At the PBEsol level, LiKSe$_{2}$ (No. 194) (remark: without LO-TO splitting) shows a highest zone-center phonon frequency of 286 cm⁻¹. According to PET-OMat-S (machine-learned potential), Sn$_{2}$GeSi$_{5}$ (No. 160) has a bulk modulus of 64 GPa.